Simulation summary

At the r2SCAN level, an In atom (bonded to 6 O; 2.68 Å from the defect) at interstitial H (charge -1; as a hydroxyl; nearest metals Zn at 2.4 Å, Ga at 2.5 Å, In at 2.6 Å, In at 2.7 Å and Zn at 3.0 Å) in amorphous InGaZnO4 (cooled at 3 K/ps) (remark: such values missed their lab check, which had only other elements; a learned potential made the glass; it may ionize in a larger cell; metals trap two of the electrons, and in HSE06 such forms are almost never as stable as charge +1; includes a lasting rearrangement of the glass) shows a quadrupole coupling C_Q of ¹¹⁵In of 127 MHz and a field-gradient asymmetry η of 0.84.